Calculated properties

Task: estimate the r²SCANh result for Be8Sn8BiAs12P3 (space group C2).
Answer: volume 22 Å³/atom

Q: What does r2SCAN meta-GGA give for the (110) surface plane of sodalite-type Sr4Al6O12Se?
A: The ionization energy is 4.4 eV.